Formula, Space group, Method, Drude plasma frequency [eV]
YCuCl, P-3m1, "r²SCAN, from the optical spectrum", 3.08